At the CHGNet 0.3.0 (machine-learned potential) level, the Co-Zn compound CoZn (P-6m2, no. 187) (+2.25% (0001) biaxial strain) shows a lowest optical phonon at the zone centre (negative if imaginary) of 126.4 cm⁻¹. At the SCAN level, tantalum ruthenium iridium oxide (TaRu2IrO8) (Imm2, no. 44) (at a pressure of 10 GPa) shows a density of states within about 0.4 eV of the Fermi level of 0.440 states/eV per atom.